With r2SCAN meta-GGA, we obtain for the interface between C49-TiSi2 and Si(111), with interfacial Te an interface energy per unit area of 1.40 J/m². With r2SCAN meta-GGA, we obtain for the interface between Zr2Cu and GaN(000-1) an interface energy per unit area of -0.97 J/m². Calculations on the interface between RhO2 and InAlP2(001) with r2SCAN meta-GGA yield an interface energy per unit area of -4.54 J/m². With r2SCAN meta-GGA, we obtain for the interface between Mo3Si and AlSb(001) an interface energy per unit area of 1.83 J/m². Calculations on the interface between Nb3Se4 and Si(110) with r2SCAN meta-GGA yield an interface energy per unit area of 0.92 J/m². Calculations on the interface between TiP and AlGaN2(0001) with r2SCAN meta-GGA yield an interface energy per unit area of 0.09 J/m². Calculations on ScNiSi on InP(001) with r2SCAN meta-GGA yield an interface energy per unit area of 0.06 J/m². Calculations on IrSn on 6H-SiC(000-1) with r2SCAN meta-GGA yield an interface energy per unit area of 1.24 J/m². Calculations on the interface between MoNi4 and SiGe(110) with r2SCAN meta-GGA yield an interface energy per unit area of -0.78 J/m². Calculations on the interface between RhIn and GaN(0001) with r2SCAN meta-GGA yield an interface energy per unit area of 1.66 J/m². Calculations on Sr on c-BN(001) with r2SCAN meta-GGA yield an interface energy per unit area of 3.11 J/m². Calculations on the interface between TiSe and GaN(10-10) with r2SCAN meta-GGA yield an interface energy per unit area of 0.11 J/m². With r2SCAN meta-GGA, we obtain for the interface between ZrGa and Si(110) an interface energy per unit area of 0.09 J/m². With r2SCAN meta-GGA, we obtain for the interface between TaPd3 and β-Ga2O3(001) an interface energy per unit area of 1.45 J/m². Calculations on TaC on Si(001) with r2SCAN meta-GGA yield an interface energy per unit area of 1.29 J/m². With r2SCAN meta-GGA, we obtain for the interface between Ti3Cu4 and AlN(10-10) an interface energy per unit area of 1.92 J/m².